1. tantalum diffusing along a symmetric Σ3 (112)[1-10] tilt boundary in FCC rhodium: r2SCAN (remark: this method missed its lab check) E_m(Ta_Rh–V_Rh) along [1-10] 1.24 eV, E_m(Ta_Rh–V_Rh) along [11-1] 1.41 eV, E_m(Ta_i) along [1-10], interstitial or interstitialcy 0.76 eV, E_m(Ta_i) along [11-1], interstitial or interstitialcy 0.81 eV